Calculated properties

LiAgS (space group No. 12)
functional: r2SCAN+rVV10
heat of formation: -0.78 eV per atom

Ni6CuBe2 (space group No. 71)
functional: r2SCAN meta-GGA
heat of formation: -0.08 eV per atom

Y9Zr4Rh4Sb13 (space group Imm2)
functional: DFT (PBEsol)
heat of formation: -1.10 eV per atom

BiAu3I6 (space group No. 12)
functional: r2SCAN+rVV10
heat of formation: -0.11 eV per atom

GdCr2GeSi (space group No. 107)
functional: r2SCAN meta-GGA
heat of formation: -0.52 eV per atom

cubic Ag2O
functional: r2SCAN meta-GGA
heat of formation: -0.15 eV per atom
measured: formation enthalpy -30.56 kJ/mol (298 K)

NaCuTiS3 (space group Cmcm)
functional: r2SCAN meta-GGA
heat of formation: -1.22 eV per atom

MoPdP8 (space group P-31c)
functional: r2SCAN meta-GGA
heat of formation: -0.31 eV per atom

cubic perovskite SrHfO3
functional: HSE06 hybrid DFT
heat of formation: -3.42 eV per atom
measured: SrHfO3 (Pnma): formation enthalpy -426.26 kcal/mol (298 K)

Li5IO6 (space group No. 12)
functional: r2SCAN meta-GGA
heat of formation: -1.69 eV per atom
measured: Li5IO6 (phase not stated): formation enthalpy -2044 kJ/mol, or -1.765 eV/atom (298 K)

CsLuI2Cl2 (space group C2/c)
functional: r2SCAN+rVV10
heat of formation: -2.08 eV per atom

CsCl-type TaRu
functional: DFT (PBE)
heat of formation: -0.27 eV per atom

Tl2SrTa2O7 (space group No. 139)
functional: r2SCAN+rVV10
heat of formation: -2.70 eV per atom

LiFeP (space group P4/nmm), no spin
functional: r2SCAN meta-GGA
heat of formation: -0.54 eV per atom

KPbF3 (space group No. 36)
functional: PBE0
heat of formation: -2.54 eV per atom

RuSiP3 (space group No. 2)
functional: r2SCAN meta-GGA
heat of formation: -0.45 eV per atom